Si/Si0.84375Ge0.15625 on Si(001) by HSE06 + spin-orbit coupling → ΔEc (Si0.84375Ge0.15625 relative to Si) 0.0421 eV, ΔEv (Si relative to Si0.84375Ge0.15625) -0.164 eV, calculated band gap of Si 1.12 eV, calculated band gap of Si0.84375Ge0.15625 1.00 eV